Calculated properties

orthorhombic chromium trioxide (CrO3) (Ama2), under uniaxial strain of +1.5% in the [001] direction | LDA | strain-induced change in total energy 0.106 meV per atom | uniaxial normal stress (compression negative) 0.226 GPa
monoclinic Bi2SbGaTe6 (Cm) | r2SCAN+rVV10 (remark: doubtful) | near-Fermi-level density of states (DOS, window half-width ≈ 0.2 eV) 0.100 states/eV per atom
hexagonal Ga2TeSe (P6_3mc) | PET-MAD-S 1.6+D3(BJ) (machine-learned potential) | isotropic shear modulus μ (Hill approximation) 17.79 GPa | isotropic Young's modulus in the Voigt–Reuss–Hill (VRH) scheme 44.24 GPa | elastic tensor component C11 84.01 GPa | elastic tensor component C12 21.50 GPa | elastic tensor component C13 9.61 GPa | elastic tensor component C33 35.49 GPa
Mg3Bi2 (P-3m1), on the lattice of Mg3Sb2 | PBEsol+D3(BJ) | calculated E_gap 0.00 eV; vs experiment: Mg3Bi2 (amorphous): optical gap 0.26 eV (film, 85 K, as deposited, unannealed, optical absorption)
rhombohedral EuSrSeTe (R3m), under uniaxial strain of -4.5% in the [0001] direction | SCAN (remark: doubtful) | near-Fermi-level density of states (DOS, window half-width ≈ 0.2 eV) 0.283 states/eV per atom | electron spin polarization in an energy window around E_F 93.71 %
tetragonal BaSrZr2O6 (I-42m) | rigid-ion Morse (force field) | bulk modulus B 158 GPa
tetragonal Mg4As2S (P4/mmm) | PBE | near-Fermi-level density of states (DOS, window half-width ≈ 0.2 eV) 0.411 states/eV per atom
L11 PtCu | revPBE (remark: doubtful: it includes the strain energy of another functional's geometry) | energy difference ΔE with respect to the P3m1 phase -57.95 meV per atom
monoclinic Ga3AlSb4 (Cm), +1.2% (001) biaxial strain | PBEsol | strain-induced change in total energy 2.321 meV per atom | average in-plane stress (tensile positive) 1.121 GPa
2H-WSe2 (P63/mmc), +3% uniaxial strain along [11-20], other dimensions held | LDA | strain-induced change in total energy 11.08 meV per atom | uniaxial normal stress (compression negative) 5.830 GPa
C15 NbCo2 (Fd-3m), -2.25% (110) biaxial strain, out-of-plane dimension fixed | PBE | avg. NN distance r_NN 2.458 angstrom | minimum first-shell distance around Nb 2.716 angstrom | longest Nb bond length in the first coordination shell 2.879 angstrom
Ta3VSe10 (Cm), +1% biaxial strain in the (001) plane | PBE | atomic volume 30.4 Å^3/atom
tetragonal Mg4AlNbO8 (I-4) | HSE06@PBE | calculated E_gap 5.16 eV
orthorhombic Al4P2AsSb (Pmm2), at 6 GPa | PBEsol (remark: doubtful: the gap is so narrow that the bands may be inverted) | m_e* 0.25 m0
tetragonal BaCaMn2O6 (P4/mmm), +0.5% (001) biaxial strain | PET-OMat-S (machine-learned potential) (remark: not the ground state) | strain-induced change in total energy 0.433 meV per atom | average in-plane stress (tensile positive) 1.153 GPa
trigonal PdCo2 (P-3m1) | PET-OMat-S (machine-learned potential) (remark: without LO-TO splitting) | highest phonon wavenumber at q = 0 (without LO–TO splitting) 282 cm-1